Simulation summary

[r2SCAN] Si₄GeC₃ [P4̄3m], under biaxial strain of +1.6% in the (001) plane: cell volume per atom = 13 A^3/atom
[HSE12s] BaSrMnTeO₆ [F4̄3m] (remark: not the ground state): cell volume per atom = 13 A^3/atom
[PBEsol] lanthanum yttriate (LaYO₃) [P6̄m2]: cell volume per atom = 20 A^3/atom
[HSE06] InAl₂AsBi₂ [P3m1]: cell volume per atom = 31 A^3/atom
[HSE06] RuRh3Al4 [Pmmm]: cell volume per atom = 13 A^3/atom
[PBEsol] InBiTe₂ [R3m]: cell volume per atom = 33 A^3/atom
[HSE06] TaNb₂WP₄ [Pmm2]: cell volume per atom = 15 A^3/atom
[HSE06] Be₂CuAlTe₄ [I4̄2m], under an applied pressure of 1.5 GPa: cell volume per atom = 24 A^3/atom
[r2SCAN] Zr₃PdPt₂Zn₃In₃ [Imm2], under an applied pressure of 5 GPa: cell volume per atom = 17 A^3/atom
[PET-OMat-S (machine-learned potential)] NaAgGa₂Te₄ [I4̄]: cell volume per atom = 34 A^3/atom
[HSE06] TiMo2Al9 [Fmmm]: cell volume per atom = 15 A^3/atom
[rSCAN] GaAlBP₃ [P3m1]: cell volume per atom = 18 A^3/atom
[MACE-MPA-0 (machine-learned potential)] Mg₆In₂C [P4/mmm]: cell volume per atom = 20 A^3/atom
[HISS] Pb₂GeSn [Pmm2]: cell volume per atom = 34 A^3/atom
[r2SCAN] NbVMo₂ [P4/mmm]: cell volume per atom = 16 A^3/atom
[PET-OMat-S (machine-learned potential)] CaCo₂O₆ [P3̄1m], under uniaxial strain of +0.75% in the [112̄0] direction: cell volume per atom = 12 A^3/atom